First-principles data

When ordered MoSe0.5Te1.5 (space group P3m1) (-1% biaxial strain in the (0001) plane) is calculated with rev-vdW-DF2, the E_strain is 2.641 meV per atom and the average in-plane stress (tensile positive) is -1.718 GPa. When ordered Mg0.5Cd0.5Se0.25Te0.75 (space group Fmm2) (+1.6% biaxial strain in the (001) plane) is calculated with PBEsol, the E_strain is 1.775 meV per atom and the average in-plane stress (tensile positive) is 0.577 GPa.